Computed values

formula, symmetry, theory, result
Ca-Y-Co compound CaY2Co, "C2/m, No. 12", DFT-r2SCAN, resistivity–mean free path product along the worst axis 57.0 ×10⁻¹⁶ Ω m²
calcium ruthenium rhodium silicide (Ca2RuRhSi2), "P-4m2, No. 115", DFT-r2SCAN, resistivity–mean free path product along the worst axis 31.6 ×10⁻¹⁶ Ω m²
Cr6Rh5Pt, Immm, DFT-r2SCAN, resistivity–mean free path product along the worst axis 8.91 ×10⁻¹⁶ Ω m²
La2MnCuAs2O2, "P-4m2, No. 115", DFT-r2SCAN, resistivity–mean free path product along the worst axis 270 ×10⁻¹⁶ Ω m²; spin polarisation of the current 100 %